Computed values

DFT (PBE) gives a Sc-on-Hf substitution (8-fold site) in GaHf<sub>5</sub>Sn<sub>3</sub> (P6<sub>3</sub>/mcm) (1 out of 20) (remark: doubtful: it includes the strain energy of another functional's geometry) a ΔE<sub>sub</sub> of -0.21 eV.